Crystal & Space group & Method & Result \\
\hline
LiLaRhSb & F-43m & DFT (PBEsol) & ΔE_f -0.8 eV/atom \\
IrPt intermetallic & Pm3̄m, no. 221 & vdW-DF2 & electronic DOS in a window of about ±0.2 eV centered on the Fermi energy 1.739 states/eV per atom; mean carrier speed at the Fermi energy 3.294 10⁵ m/s \\
niobium vanadium nitride (NbVN₂) & Imm2, no. 44 & DFT (PBEsol) & lowest zone-centre optic mode frequency (negative when imaginary) 315.8 1/cm \\
magnesium cadmium zinc selenide (MgCd₃Zn₂Se₆) & P3m1, no. 156 & DD-r2SCANH & computed band gap E_g 2.3 eV \\